tetragonal spinel zinc manganite / hybrid DFT (HSE06) / energy of formation -1.85 eV/atom; vs experiment: formation enthalpy -1337 kJ/mol (hetaerolite, 298.15 K)